Crystal	Symmetry	System	Method	Result	measured
SnSi3Ge4	R3m	-	optB88-vdW	density of states within about 0.4 eV of the Fermi level 0.076 states/eV per atom	-
2H-silicon carbide	-	neutral Li interstitial defect, biaxial ε∥ = -0.75% on (0001), 48 atoms/cell	GFN1-xTB (tight binding)	calculated widest gap near the Fermi level 2.192 eV; calculated gap between filled and empty levels 0.000 eV	undoped SiC (2H, P63mc): band gap 3.2 eV